{"compound": "ζ-C3Nb4", "method": "r2SCAN meta-GGA", "density [g/cm^3]": 7.74, "signed distance to the hull of all other phases (positive above) [meV per atom]": 27, "cohesive energy [eV/atom]": 7.57, "Fermi-level density of states [per eV per atom]": 0.26}
{"compound": "TlAgI2", "space_group": "I4/mcm", "method": "r2SCAN+rVV10", "density [g/cm^3]": 7.14, "signed distance to the hull of all other phases (positive above) [meV per atom]": -2, "cohesive energy [eV/atom]": 2.62}
{"compound": "hexagonal Cl4MoNi2Se4W", "space_group": "P-6m2", "method": "r2SCAN+rVV10", "density [g/cm^3]": 5.87, "signed distance to the hull of all other phases (positive above) [meV per atom]": 13, "cohesive energy [eV/atom]": 4.25}
{"compound": "cubic HPPtSr", "space_group": "P2_13", "method": "r2SCAN+rVV10", "density [g/cm^3]": 7.71, "signed distance to the hull of all other phases (positive above) [meV per atom]": 105, "cohesive energy [eV/atom]": 4.35, "Fermi-level density of states [per eV per atom]": 0.34}
{"compound": "Pd6Au2O9", "space_group": "C2/c", "method": "r2SCAN meta-GGA", "density [g/cm^3]": 8.72, "cohesive energy [eV/atom]": 3.77, "Fermi-level density of states [per eV per atom]": 0.105}
{"compound": "Sr3La2Bi2Sc2O7", "space_group": "I4/mmm", "method": "r2SCAN meta-GGA", "density [g/cm^3]": 6.11, "signed distance to the hull of all other phases (positive above) [meV per atom]": 11, "cohesive energy [eV/atom]": 5.87, "Fermi-level density of states [per eV per atom]": 0.10}
{"compound": "tetragonal CdCsSb", "space_group": "P4/nmm", "method": "r2SCAN meta-GGA", "density [g/cm^3]": 5.47, "signed distance to the hull of all other phases (positive above) [meV per atom]": -68, "cohesive energy [eV/atom]": 1.96, "Fermi-level density of states [per eV per atom]": 0.10}
{"compound": "Sc3Ta3Au4", "space_group": "P4/mmm", "method": "DFT (PBEsol)", "density [g/cm^3]": 13.29, "signed distance to the hull of all other phases (positive above) [meV per atom]": 79, "Fermi-level density of states [per eV per atom]": 0.73}